Calculated properties

[V(NH$_{3}$)(OH)(H$_{2}$O)$_{4}$]²⁺ in aqueous solution (triplet state, octahedral geometry) was studied in B3LYP-D4/C-PCM with 12 explicit outer waters, where its V–NH₃ distance (mean) equals 2.135 Å, its average V–OH bond length equals 1.886 Å, its mean V–O(H2O) bond length equals 2.074 Å, its number of hydrogen bonds donated to outer-sphere water molecules equals 10 and its number of hydrogen bonds donated to the solute by outer-shell water molecules equals 3.